Simulation summary

Formula  Symmetry  Case  Method  Remark  Surface energy per unit area [J m⁻²]
RuPdAs (110) surface  F-43m  8.1-Å-thick slab  GAM  doubtful: it includes the strain energy of another functional's geometry  0.94